DFT results

Formula, Symmetry, System, Functional, Remark, Isotropic ¹³C hyperfine coupling a [MHz], Axial ¹³C hyperfine coupling b (A∥ = a + 2b) [MHz], Net spin on the atom (in its Voronoi cell) [electrons]
C (carbon), "Fd-3m, no. 227", "Pt substitutional, charge -2, spin 1, about C3v symmetry, nucleus: C with 4 C at 1.54 to 1.56 Å, 2.98 Å from the atom with the most spin, mean of 3 alike", PBEsol on HSE06 geometries, the ground state is unsure, 3.95, -0.42, 0.016